DFT results

Within HSE06 on r2SCAN geometries, an O atom (neighbours Ga at 1.81 Å (which has 3 O), Ga at 2.01 Å (5 O), Ga at 2.11 Å (5 O); 3.0 Å from the defect) at an O vacancy holding one H (charge 0; as H on metal; the missing O was bonded to 3 Ga; nearest metals Ga at 1.3 Å, Ga at 1.7 Å, Ga at 2.8 Å, Ga at 3.3 Å and Ga at 3.5 Å) in amorphous Ga-Zn-O with Ga:Zn = 5:1 (remark: not checked against measurements; a learned potential made the glass; this form is never the stable one in HSE06) is found to have a ¹⁷O isotropic hyperfine coupling constant of -30.7 MHz, a smallest-magnitude principal value of the ¹⁷O hyperfine tensor of -20.6 MHz, a ¹⁷O hyperfine principal value (intermediate in magnitude) of -21.4 MHz and a ¹⁷O hyperfine principal value (largest in magnitude) of -50.0 MHz.
An In atom (neighbours O at 2.03, 2.11, 2.21 and 2.62 Å; nearest metal Ga at 3.37 Å; 1.85 Å from the defect) with the most spin in its sphere at an O vacancy (charge +1; the missing O was bonded to 2 In and 1 Ga; nearest metals In at 1.8 Å, In at 2.1 Å, Ga at 2.3 Å, In at 3.0 Å and Ga at 3.4 Å) in amorphous indium gallium zinc oxide with an atomic ratio of In:Ga:Zn = 3:2:1 was studied in LAK on r2SCAN geometries (remark: a learned potential made the glass; it may ionize in a larger cell; this form is never the stable one in HSE06), where its local s spin magnetization inside the PAW sphere equals 0.154 electrons, its p spin population ρp inside the atom's PAW sphere equals 0.096 electrons and its d-projected spin population within the atomic PAW sphere equals -0.003 electrons.
In on Al's site in alpha-Al2O3 (space group R-3c) (charge -1, spin 1/2, about C3 symmetry, nucleus: In with 6 O at 2.10 to 2.34 Å, part of the defect and with the most spin) was studied in DD-PBE0 on HSE06 geometries (remark: this charge is never the stable one; the isotropic part lacks core polarization), where its ¹¹⁵In isotropic hyperfine constant equals 11178 MHz and its anisotropic ¹¹⁵In hyperfine interaction constant b (A∥ = a + 2b) equals 34.1 MHz.
vacant O site near the boundary between non-crystalline SiO2 and non-crystalline InGaZnO4 (model 2) (a-SiO2 side, 2.9 Å from interface 1, site with 2 Si nearest neighbors) was studied in TASK (remark: one site in one model; a metastable level in HSE06; the defect moves or rebonds away from this site; includes a wider rearrangement of the stack; not converged with the cell's size; the same calculation in HSE06 missed its lab check), where its (+2/+1) charge transition level above the a-InGaZnO4 VBM equals 1.68 eV.
Within r2SCAN with semicore states, a Ga atom (bonded to 4 O at 1.82 to 1.90 Å) (the higher in coupling of 2 such) in amorphous indium gallium zinc oxide with an atomic ratio of In:Ga:Zn = 4:2:3 (pristine structure from quench run 5) (remark: such values missed their lab check; a learned potential made the glass) is found to have a gallium-71 quadrupolar coupling C_Q of 17.1 MHz.
The etch step (*Ge)GeF3 + HF(g) + H2O(g) → *GeH + GeF4(g) + H2O(g) (HF breaking the last Ge-Ge back bond, with H2O as the proton's relay; once the site has reacted with 2 HF) on (2×1) Ge(100) with one hydrogen atom chemisorbed on each atom of the surface dimers (1.28 nm² supercell) was studied in HSE06-D3(BJ)//r2SCAN+rVV10 with a ωB97M-V cluster correction (remark: r2SCAN+rVV10 missed its lab check on barriers; may include the relief of strain in an etched pit), where its reverse barrier height measured from the adsorbed product state equals 1.39 eV.
the reaction BOCH(CH2N(CH3)2)(CH3)* → dmap* + B* on Cu(111) (dmap: 1-dimethylamino-2-propoxide) was studied in r2SCAN+rVV10//rev-vdW-DF2 (remark: the same calculation in rev-vdW-DF2 missed its lab check), where its Ea from the adsorbed reactant equals 2.59 eV.
the gas-phase reaction PH2(OH) → PH2 + OH was studied in a collision-limit estimate on ωB97M-V//PBE0-D3(BJ) (remark: not checked against measurements), where its log10(k∞,max/s⁻¹) at 200 °C equals -23.8, its log10(k∞,max/s⁻¹) at 300 °C equals -16.6 and its log10(k∞,max/s⁻¹) at 400 °C equals -11.5.
Within r2SCAN meta-GGA, an O atom (bonded to 1 In and 2 Zn; 3.61 Å from the defect) at interstitial H (charge +1; as a hydroxyl; nearest metals In at 2.5 Å, In at 2.6 Å, Zn at 2.7 Å, In at 2.8 Å and Zn at 2.8 Å) in amorphous indium gallium zinc oxide with an atomic ratio of In:Ga:Zn = 1:1:2 (remark: such values missed their lab check; a learned potential made the glass) is found to have a ¹⁷O C_Q of -2.44 MHz and a quadrupolar asymmetry of 0.62.
Within r2SCAN meta-GGA, a Nb atom occupying a Si lattice site in low quartz (SiO2) (M_tot = 2 μ_B at q = -1, M_tot = 1 μ_B at q = -2) (remark: this method missed its lab check) is found to have a (−/2−) defect level above the top of the valence band of 6.29 eV and a (−/2−) defect level below the bottom of the conduction band of 0.31 eV.
a freestanding (111)-oriented HfO2 thin film 5 cation layers thick, cut from the ferroelectric orthorhombic Pca2_1 phase (polar axis along c, 1 H2O adsorbed on each surface and 1 H⁺ transferred from the positive to the negative surface per 45 Å² cell) was studied in r2SCAN+rVV10 (remark: not checked against measurements), where its specific surface energy (mean of both faces, relative to the crystal and free H2O at 0 K) equals 1.01 J m-2, its energy with respect to the bulk monoclinic (P21/c) phase and isolated H2O at 0 K equals 329.0 meV per cation, its parent bulk phase energy with the monoclinic (P21/c) bulk set to zero equals 44.8 meV per cation and its total adsorption energy E_ads of H2O per cell, referenced to the clean film (negative = exothermic) equals -4.201 eV.
ZrO2 (polar orthorhombic Pca2₁) doped with Ba on 3.12% of the cation sublattice and charge-balanced by vacancies on 1.56% of O sites (polar-phase (111) in-plane lattice, ε∥ = -3%, this phase in its lowest-energy epitaxial orientation, single quasirandom Zr31BaO63 supercell) was studied in r2SCAN meta-GGA (remark: not checked against measurements), where its shortest cell edge in the pseudocubic setting equals 5.023 Å, its median of the three pseudocubic lattice parameters equals 5.073 Å and its largest pseudocubic lattice parameter equals 5.237 Å.
The model's only Si atom bonded to one Ge, one H, one O and one Si in the Si0.75Ge0.25 in a stack of HfO2/SiO2/Si0.75Ge0.25(001) (channel strained to Si) was studied in PBEsol on HSE06 geometries (remark: atoms' shifts narrowly missed their lab check; one small model of the interface; the alloy is an ordered stand-in; the frozen core made Si's shifts 12% too large in test molecules), where its initial-state Si 2p binding-energy shift (relative to the mean line inside the Si0.75Ge0.25) equals 0.25 eV.
Within r2SCAN + transition-state theory with a kT/h prefactor, a threefold-coordinated N with a dangling bond (bonded to three Ga) near SiO2/GaN interfaces on polar GaN faces (0.8 Å into the GaN from interface 2, the N face, (000-1), of GaN against SiO2, total charge 0, reaction: N-H → bare N + H on a nearby anion) (remark: one path at one site in one model; not checked against measurements) is found to have an order of magnitude, log10(k/s⁻¹), of the forward rate with zero-point vibrational energy correction at 125 °C of -2.7 and an order of magnitude, log10(k/s⁻¹), of the forward rate with zero-point vibrational energy correction at 400 °C of 3.9.
N on C's site next to N on C's site in 4H-SiC (space group P63mc) (4H polytype, charge 0, Cs symmetry) was studied in HSE06 at r2SCAN's lattice, where its average distance to 3 neighbouring Si atoms from the defect N whose closest Si is further away equals 1.841 Å and its average N–Si bond length (3 bonds) for the defect N atom closer to its nearest Si equals 1.800 Å.
Within transition-state theory with Eckart tunneling on PW6B95-D3(BJ)//ωB97X-D3(BJ), the vapor-phase ligand metathesis of BCl3 with SiH2I2 giving BCl2I and SiH2ClI (remark: not checked against measurements) is found to have a log₁₀[k∞(100 °C)/(cm³ molec⁻¹ s⁻¹)] of -31.5, a log₁₀[k∞(200 °C)/(cm³ molec⁻¹ s⁻¹)] of -27.9, a log₁₀[k∞(300 °C)/(cm³ molec⁻¹ s⁻¹)] of -25.6 and a log₁₀[k∞(400 °C)/(cm³ molec⁻¹ s⁻¹)] of -23.9.
gaseous InO (name: indium monoxide) was studied in ωB97M-V//ωB97X-D3(BJ) (remark: not checked against measurements), where its IP_vert equals 9.09 eV, its adiabatic ionization energy (cation is a weakly bound complex of fragments) equals 8.91 eV, its adiabatic electron affinity Eea equals 2.10 eV and its vertical detachment energy of the anion equals 2.20 eV.
gaseous GeH2(OH)2 (name: dihydroxygermane) was studied in ωB97X-D3(BJ), where its distance from central Ge to ligand H equals 1.530 Å, its distance from central Ge to ligand O equals 1.777 Å, its angle subtended at Ge by two H atoms equals 116 degrees, its min ∠H-Ge-O equals 104 degrees, its widest H–Ge–O angle equals 112 degrees and its angle subtended at Ge by two O atoms equals 110 degrees.
Within DFT (PBEsol), rutile TiO2 with 1 Sn for Ti in 8 formula units ((101) film clamped to the lattice of IrO2, space group P-1, the ideal rutile cell's axes, single domain at 0 K and fixed strain) (remark: the same calculation in r2SCAN+rVV10 missed its lab check; for one orientation of the dopants; undoped rutile TiO2 comes out much too soft) is found to have an orientationally averaged static dielectric constant of 245, a zero-frequency dielectric constant for E ⊥ film plane of 251, a static dielectric constant along a of 311, a static permittivity εb of 198 and a static dielectric tensor component εcc of 225.
the gas-phase dissociative ionization e⁻ + SiF2(NEt2) → SiF2 + NEt2⁺ (rearranged) + 2 e⁻ was studied in r2SCAN-D4//ωB97X-D3(BJ) (remark: not checked against measurements), where its minimum energy thermochemically required for the reaction at 0 K equals 7.38 eV.
Randomly placed Si vacancies in TiSi2 (space group Fddd) (6.2 per 100 lattice sites, or 9% of the Si sites) was studied in DFT (PBEsol), where its crystallographic density Dx equals 4.00 g/cc and its ΔV/V0 vs. the defect-free crystal with equal site count (uncertainty ≥ 0.5 percentage points) equals -0.8 %.
Within binary-encounter-Bethe (BEB) theory on Hartree-Fock orbitals with an ωB97M-V threshold, gaseous IrCl3(NH2) (name: amidotrichloroiridium) (remark: not checked against measurements; Hartree-Fock's electronic state may differ from DFT's) is found to have a total ionization cross section at an incident electron energy of 70 eV of 16.2 Å², a total ionization cross section at an incident electron energy of 100 eV of 15.8 Å², a total ionization cross section at an incident electron energy of 200 eV of 12.6 Å², a total ionization cross section at an incident electron energy of 500 eV of 7.43 Å² and a total ionization cross section at an incident electron energy of 1000 eV of 4.51 Å².
Within r2SCAN meta-GGA, a Ga atom (neighbours O at 1.80, 1.82 and 1.84 Å; H at 1.70 Å; nearest metal Ga at 3.11 Å; 1.7 Å from the defect) at an O vacancy holding one H (charge +1; as H on metal; the missing O was bonded to 2 Ga and 2 Zn; nearest metals Ga at 1.8 Å, Ga at 1.9 Å, Zn at 2.6 Å, Zn at 3.3 Å and Zn at 3.6 Å) in InGaZnO4 in a low-density amorphous state at 5.24 g/cm³ (remark: not checked against measurements; a learned potential made the glass; without the cell's charged background, about 0.2 eV higher per unit of positive charge; with the core hole its sign may differ) is found to have a Ga 1s binding energy shift without final-state effects, relative to the Ga average in the defect-free film of 0.48 eV and an initial-state Ga 1s core-level binding energy shift relative to the same atom in the defect-free structure of 0.49 eV.
One Ne atom in a-SiBCN (8 at.% H, Si28B24N54C8H10 supercell) (at one cell's bottleneck, in a ring of 6 Si, 3 B, 2 C and 7 N atoms, centred 1.53 Å from the nearest atom of the undisturbed glass, closest contact Ne to H 1.89 Å, at the transition state) was studied in r2SCAN+rVV10 (remark: the glass is a bond-switching model), where its highest harmonic frequency of the guest (host atoms fixed) equals 280 cm-1 and its 2nd highest harmonic frequency of the guest (host atoms fixed) equals 110 cm-1.